First-principles data

compound, space group, system, method, result
cubic Ca₆Mg₂N, "Fm3̄m, no. 225", "(111) slab, 11.8 Å film", HSEsol, computed band gap 0.00 eV
Ru₂CoCuAl₄, -, "(110)-oriented slab, about 8 Å thick, with Ag for the outermost Al", PBEsol, mean distance to the nearest neighbour 2.519 Å; height between the outermost atoms 8.321 Å; distance from a replaced site to the nearest atom of the rest of the film 2.632 Å